Computed values

Compound; Symmetry; System; Functional; Remark; Result
Ru(CO)2(ads) → Ru(CO)(ads) + CO(ads) on O-covered Ru(0001), initial O coverage 11.8 atoms nm⁻²; -; 1.02 nm² cell; harmonic transition-state theory on rev-vdW-DF2; "this method missed its lab check on clean surfaces' barriers; the barrier may be too high, as the path starts above the reactants' lowest state; the saddle has no imaginary mode on a rigid slab; the barrier may be too low, as DFT didn't follow the whole path"; "log10 of the forward rate constant in s⁻¹ at 200 °C 3.3; log10 of the forward rate constant in s⁻¹ at 300 °C 4.9; log10 of the forward rate constant in s⁻¹ at 400 °C 6.0; log10 of the reverse rate coefficient in s⁻¹ per surface site at 300 °C, for unit coverages of the reacting species 3.3"
zinc-blende BN; -; N vacancy defect paired with a B vacancy defect, in its lowest form at each charge; HSE06 hybrid DFT; not checked against measurements; "formation energy change ΔE_form of the defect in charge state 0 for a -1.5% hydrostatic change in cell volume 137 meV; formation energy change ΔE_form of the defect in charge state 0 for a +1.5% hydrostatic change in cell volume -151 meV; formation energy relative to the unstrained crystal at -2% biaxial strain in the (001) plane, most stable orientation, defect charge 0 179 meV; formation energy relative to the unstrained crystal at +2% biaxial strain in the (001) plane, most stable orientation, defect charge 0 -404 meV; ΔE_form (-1% strain, uniaxial stress ∥ [110], q = 0, most stable orientation) 4 meV; ΔE_form (+1% strain, uniaxial stress ∥ [110], q = 0, most stable orientation) -149 meV"
antipolar orthorhombic (Pbca) ZrO2 with Y on 6.25% of the cation sites and compensating vacancies on 1.56% of the O sites, with the dopants filling adjacent cation planes in turn, normal to the polar phase's c axis; -; stress-free, Zr30Y2O63 cell; r2SCAN+rVV10; -; "min(a_pc, b_pc, c_pc) 5.050 Å; intermediate pseudo-cubic cell parameter 5.110 Å; longest pseudocubic lattice parameter 5.268 Å"
first intermediate in the aqueous cleavage of the B-O bond of B(OH)2-OSi(OH)3 (a cluster model of borosilicate glass) by H3PO4 with H3O⁺; -; "3 further explicit waters, etchant at 1 mol/L, its parts already together, associative path; at this point: adduct"; B3LYP-D4/C-PCM; -; B-O bond distance (bond to the leaving group) 1.437 Å
gaseous Mo(OMe)⁻; -; quintet, anion of: methoxomolybdenum; ωB97X-D3(BJ); -; Mo-O internuclear distance 1.971 Å
wurtzite AlN; P63mc; Ir on Al's site; DD-RSH-CAM; -; "Ir–N nearest-neighbour bond length for charge -1 2.13 Å; iridium displacement from the lattice site in the -1 charge state 0.09 Å; Ir–N nearest-neighbour bond length for charge -2 2.04 Å; iridium displacement from the lattice site in the -2 charge state 0.45 Å; Ir–N nearest-neighbour bond length for charge -3 2.06 Å; iridium displacement from the lattice site in the -3 charge state 0.55 Å"
borophosphosilicate glass with three B and two P to 14 Si (modelled as Si28B6P4O75); -; one H2 molecule, at one cell's bottleneck, in a ring of 5 Si, 3 B, 2 P and 10 O atoms, centred 1.93 Å from the nearest atom of the undisturbed glass, closest contact H to O 2.23 Å, at the transition state; r2SCAN+rVV10; the glass is a bond-switching model; "highest harmonic frequency of the guest (host atoms fixed) 4370 cm^-1; 2nd highest harmonic normal-mode frequency of the gas species with the glass network fixed 770 cm^-1; rigid-host harmonic frequency ω of guest mode 3 (in descending order of frequency) 750 cm^-1; harmonic wavenumber ν̃ of the 4th highest guest mode in a rigid glass matrix 460 cm^-1; harmonic wavenumber ν̃ of the 5th highest guest mode in a rigid glass matrix 430 cm^-1"
O interstitial in 2:1:1 (In:Ga:Zn) amorphous In-Ga-Zn oxide; -; at a site where it rests at charge 0 as a peroxide ion, with O bonded to In at 2.19 Å, In at 2.19 Å, and O bonded to Zn at 1.94 Å, Zn at 2.04 Å, Fermi level at the conduction band minimum, against ½O2; HSE06 hybrid DFT; "a learned potential made the glass; not checked against measurements, and a related check on crystals missed; one site in one model"; "formation energy in charge state 0 0.84 eV; formation energy in charge state -2 -0.99 eV"
B2H6 adsorbed on hydroxylated monoclinic HfO2(-111), with 2.3 terminal OH, 2.3 bridging OH and 2.3 H2O per nm²; -; coverage 0.76 per nm², intact; r2SCAN+rVV10; -; "shortest H_ads–Hf_surf bond distance 2.42 Å; largest B-H bond length change upon adsorption 0.016 Å"
the gas-phase dissociative ionization e⁻ + Co(CO)(NO)(N2) → Co(CO)(NO)⁺ + N2 + 2 e⁻; -; -; PBE0-D3(BJ)//ωB97X-D3(BJ); not checked against measurements; thermochemical threshold E_th(0 K) 8.09 eV
rutile SnO2; P42/mnm; Mg on Sn's site, charge +1, spin 3/2, about Cs symmetry, nucleus: Sn with 6 O at 2.01 to 2.16 Å, 2.16 Å from the atom with the most spin, mean of 2 alike; r2SCAN on HSE06 geometries; "a lower, rearranged state exists; the ground state is unsure; the isotropic part lacks core polarization"; "isotropic ¹¹⁹Sn hyperfine coupling constant A_iso 54.0 MHz; ¹¹⁹Sn dipolar hyperfine coupling T (A∥ = a_iso + 2T) 1.79 MHz"
gaseous CF3CN; -; name: trifluoroacetonitrile; binary-encounter-Bethe (BEB) theory on Hartree-Fock orbitals with an ωB97M-V threshold; not checked against measurements; "15 eV total electron ionisation (EI) cross-section 0.0987 Å²; 20 eV total electron ionisation (EI) cross-section 0.758 Å²; 30 eV total electron ionisation (EI) cross-section 2.69 Å²; 50 eV total electron ionisation (EI) cross-section 5.10 Å²; 70 eV total electron ionisation (EI) cross-section 6.15 Å²; 100 eV total electron ionisation (EI) cross-section 6.64 Å²"
the gas-phase dissociative ionization e⁻ + MoCl2(NCMe)2 → MoCl2(NCMe) + MeCN⁺ + 2 e⁻; -; NCMe: acetonitrile; B2GP-PLYP-D3(BJ)//ωB97X-D3(BJ); not checked against measurements; thermochemical threshold E_th(0 K) 12.70 eV
clean copper (111) surface; -; "reaction [C5H7O2]* + Ta(NMe2)5 → NMe2* + [C5H7O2]Ta(NMe2)4* (Ta(NMe2)5 = pentakis(dimethylamido)tantalum) at a full inhibitor layer of acetylacetone (enol) (bound by Hacac → C5H7O2* + ½ H2; 2.7 per nm²), 1.48 nm² cell, gas at 10 Pa"; transition-state theory on optB88-vdW//r2SCAN+rVV10; "not checked against measurements; a product has no bond to the surface, and might desorb; from a constrained structure, not a true saddle; with estimated vibrations"; "log10 of the net rate per site in s⁻¹ at 150 °C, for this reaction in the absence of competing ones -8.7; log10 of the net rate per site in s⁻¹ at 250 °C, for this reaction in the absence of competing ones -7.4; log10 of the net rate per site in s⁻¹ at 350 °C, for this reaction in the absence of competing ones -6.4"
the aqueous oxidation of the Si-Si bond of Si(GeH3)2(OH)-SiH3 (a cluster model of SiGe) by H2O2; -; 3 further explicit waters, etchant at 1 mol/L, multistep oxidation; ωB97M-V/C-PCM//B3LYP-D4; "this method missed its lab check; in ωB97M-V/SMD it lies below a neighboring minimum, so is no barrier from that side"; activation free energy ΔG‡ from the isolated reactants to TS1 at 25 °C (H transfer with formation of the Si-O bond) 72.1 kJ/mol
polar orthorhombic (Pca21) Hf0.5Zr0.5O2 with Sc on 6.25% of the cation sites, compensating vacancies on 1.56% of the O sites and uncompensated vacancies on 1.56% of the O sites; -; stress-free, one quasi-random Hf15Zr15Sc2O62 cell, uniform polarization reversal with oxygen crossing the cation planes, through Pbcm; HSE06 on r2SCAN+rVV10 geometries; -; calculated band gap (at the transition state) 1.79 eV